{"formula": "AuSn3Te4", "sg": "R3m", "xc": "r2SCAN+rVV10", "bare plasma frequency ω_pl [eV]": 2.25, "√⟨v_F²⟩ [×10⁵ m/s]": 4.07, "electrical resistivity times electron MFP [×10⁻¹⁶ Ω m²]": 42.5, "minimum plasma frequency [eV]": 1.81, "largest intraband plasma frequency [eV]": 2.44, "ρ × λ (best axis) [×10⁻¹⁶ Ω m²]": 36.2}
{"formula": "Pd2PtPb", "sg": "P4/mmm, No. 123", "xc": "DFT-r2SCAN", "V/N [A^3/atom]": 16.9}
{"formula": "Na3La2TmTe6", "sg": "C2/m, No. 12", "xc": "r2SCAN+rVV10", "splitting of the top two valence bands [eV]": 0.00}
{"formula": "SmNi9In2", "sg": "P4/mbm, No. 127", "xc": "DFT-r2SCAN", "5p-projected electron count per In site in the occupied bands": 2.5, "E_F-referenced center of mass of the occupied In 5p partial DOS [eV]": -3.92}